When Bi₂BaO₄ [Cmcm, #63] is calculated with PBEsol, the polycrystalline shear wave velocity is 2.079 km s⁻¹ and the θD from the mean sound velocity is 270.2 K.
When Ti2Cu3Ag [P-6m2] is calculated with PET-OMAD-S (machine-learned potential), the polycrystalline shear wave velocity is 2.469 km s⁻¹ and the θD from the mean sound velocity is 344.7 K.
When KRbZnSe2 [Ima2] is calculated with MACE-MPA-0+D3(BJ) (machine-learned potential), the polycrystalline shear wave velocity is 1.444 km s⁻¹ and the θD from the mean sound velocity is 155.7 K.
When Tl₃K₂CsI₆ [Cm, #8] is calculated with PBEsol, the polycrystalline shear wave velocity is 1.035 km s⁻¹ and the θD from the mean sound velocity is 97.76 K.
When MoWS6 [C2/m] is calculated with GFN1-xTB (tight binding), the polycrystalline shear wave velocity is 2.914 km s⁻¹ and the θD from the mean sound velocity is 358.8 K.
We ran PBEsol on ScMgNO [Pmma, #51] and found that its polycrystalline shear wave velocity is 4.299 km s⁻¹ and its θD from the mean sound velocity is 620.7 K.
We ran PBEsol on Al₂ScCu₃O₆ [C2/m, #12] and found that its polycrystalline shear wave velocity is 3.685 km s⁻¹ and its θD from the mean sound velocity is 556.5 K.
We ran PBEsol on Cd₂CaK₂Te₄ [C2/m, #12] and found that its polycrystalline shear wave velocity is 1.510 km s⁻¹ and its θD from the mean sound velocity is 155.1 K.
We ran LDA on TlRbS₅ [Cm, #8] and found that its polycrystalline shear wave velocity is 1.594 km s⁻¹ and its θD from the mean sound velocity is 181.0 K.
When AlGaIn₂Sb₃P [Cm, #8] is calculated with SevenNet-l3i5 (machine-learned potential), the polycrystalline shear wave velocity is 1.983 km s⁻¹ and the θD from the mean sound velocity is 210.9 K.
When GaAl₂Zr₆C₃ [C2/m, #12] is calculated with PET-OMAD-S (machine-learned potential), the polycrystalline shear wave velocity is 3.564 km s⁻¹ and the θD from the mean sound velocity is 459.5 K.
When In3Al4As7 [R3m] is calculated with PBEsol, the polycrystalline shear wave velocity is 2.672 km s⁻¹ and the θD from the mean sound velocity is 303.0 K.
We ran HSE06 on Ga₂La₂O₂Se₃S [Pmc2₁, #26] and found that its polycrystalline shear wave velocity is 2.453 km s⁻¹ and its θD from the mean sound velocity is 300.6 K.
We ran HSE06 on Ti6Se5O [P-62m] and found that its polycrystalline shear wave velocity is 3.741 km s⁻¹ and its θD from the mean sound velocity is 494.8 K.
When Cd₃HgSe₂Te₂ [Cmm2, #35] is calculated with r2SCAN, the polycrystalline shear wave velocity is 1.530 km s⁻¹ and the θD from the mean sound velocity is 161.3 K.
When Rb₅CsOTe₂ [Cm, #8] is calculated with PBEsol, the polycrystalline shear wave velocity is 1.465 km s⁻¹ and the θD from the mean sound velocity is 145.7 K.